Rb2PdF3Cl (space group Amm2), (110) facet, d_slab = 3.5 Å
functional: PET-MAD-S 1.6 (machine-learned potential)
surface energy σ: 0.2 J/m^2

Ta3WMo (space group C2/m), (010) facet, d_slab = 6.8 Å
functional: vdW-DF2
remark: doubtful: it includes the strain energy of another functional's geometry
surface energy σ: 2.3 J/m^2